{"formula": "hydroxylated α-cristobalite SiO₂(101) (single silanols, 4.9 OH/nm²)", "case": "Al atom (in C3H9AlNO; bonded to O and N, and to 2 O of the surface) of the adsorbed product of the step O-AlMe(OiPr)* + NH3 → O-Al(NH2)(OiPr)* + CH4 (earlier: AlMe2(OiPr) monomer binds at O-H and loses Me as CH4), coverage = 0.61/nm2", "xc": "r2SCAN ΔSCF on r2SCAN+rVV10 geometries", "remark": "its lab check passed, but had no case like this; its calibration, in a metal, may not carry over; the product may have lower forms", "core-level Al 2p3/2 binding energy (from the vacuum level of the adsorbate-free surface, calibrated to one measured line) [eV]": 79.95}
{"formula": "a-Al₂O₃ with OH coverage of 7.2 nm⁻²", "case": "surface Al atom (bonded to 5 O, and to N of the adsorbate; 1.9 Å below the adsorbate-free surface's top heavy atom) beside intact adsorbed benzotriazole, coverage = 0.90/nm2", "xc": "HSE06 ΔSCF on r2SCAN+rVV10 geometries", "remark": "its lab check passed, but had no case like this; one small patch, and a learned potential made the glass; the surface is metastable, as it has a lower form; its calibration, in a metal, may not carry over", "core-level Al 2p3/2 binding energy (from the vacuum level of the adsorbate-free surface, calibrated to one measured line) [eV]": 79.71}